Simulation summary

| Formula | Symmetry | System | Method | Remark | Formation enthalpy [eV] |
|---|---|---|---|---|---|
| BaBS3 | P1, No. 1 | neutral B vacancy (site 2 of 2), 30 atoms per supercell, pure elements as reference | DFT-LDA | doubtful: it includes the strain energy of another functional's geometry | 2.83 |
| CdHg3Zn2S6 | P3m1, No. 156 | neutral S vacancy (site 1 of 6), 36 atoms per supercell, pure elements as reference | optB88-vdW | doubtful: it includes the strain energy of another functional's geometry | 1.23 |
| Zn13Al2 | R-3m | neutral Al interstitial, 30-atom cell, Al-rich | optPBE-vdW | doubtful: it includes the strain energy of another functional's geometry | 1.16 |
| Ga3Al3NAs5 | Pm | neutral Al-on-As antisite (site 1 of 5), 24-atom cell, from the pure elements | r²SCAN | - | 3.42 |